DFT results

We ran MACE-MPA-0 (machine-learned potential) on NbTaY6O14 (#12) (remark: doubtful: the cell and its end members may not have kept one structure) and found that its ΔE_mix vs. Cmcm Y3TaO7 and Cmcm Y3NbO7 is -0.808 meV/atom.